First-principles data

Compound & Space group & System & Theory & Cell volume per atom [Å^3/atom] \\
\hline
KLiZn$_{3}$O$_{4}$ & Cm, monoclinic & +0.5% biaxial strain in the (001) plane & PBEsol & 12.3 \\